With transition-state theory on HSE06-D3(BJ)//r2SCAN+rVV10 with a ωB97M-V cluster correction, we obtain for the etch step (*Si)GeCl3 + Cl(g) → *Si• + GeCl4(g) (Cl• breaking the last Ge-Si back bond, from the Ge side; once the site has reacted with 2 Cl2; Ge in place of the reacting Si atom) on Si(100)-(2×1), with one Cl on each dimer atom (1.18 nm² cell) (remark: r2SCAN+rVV10 missed its lab check on barriers; a lower path may exist; includes the strain of a crowded layer; semilocal DFT tends to lower or remove radicals' barriers) a log10 of the rate constant of crossing the barrier in s⁻¹ (from the adsorbed state, 25 °C) of 2.6 and a log10 of the rate constant of crossing the barrier in s⁻¹ (from the adsorbed state, 250 °C) of 6.8. With transition-state theory on HSE06-D3(BJ)//r2SCAN+rVV10, we obtain for the reaction O-Zr(NEtMe)3* + NH3 → O-Zr(NH2)(NEtMe)2* + HNEtMe (co-reactant's ligand exchange; following O-H* + Zr(NEtMe)4 → O-Zr(NEtMe)3* + HNEtMe; the grafted Zr is bonded to one O and one OH of the surface) on hydroxylated α-cristobalite SiO2(101) with 4.9 single silanols per nm² (A = 1.63 nm² per surface cell) (remark: r2SCAN+rVV10 missed its lab check on barriers; a lower path may exist; the products lie above the transition state) a log10 of the rate constant of crossing the barrier in s⁻¹ (from the adsorbed state, 300 °C) of 7.6 and a log10 of the rate constant of crossing the barrier in s⁻¹ (from the adsorbed state, 400 °C) of 8.3. With transition-state theory on RPBE//r2SCAN+rVV10, we obtain for the reaction PH3(g) → PH2* + H* (dissociative adsorption) at the two atoms of one dimer (bare Ge and bare Ge) on hydrogen-passivated (2×1) reconstruction of the silicon (001) surface, outside the reaction site (A = 2.36 nm² per surface cell) (remark: r2SCAN+rVV10 missed its lab check on barriers) a log10 of the rate constant of crossing the barrier in s⁻¹ (from the adsorbed state, 800 °C) of 8.9 and a log10 of the rate constant of crossing the barrier in s⁻¹ (from the adsorbed state, 1000 °C) of 9.5.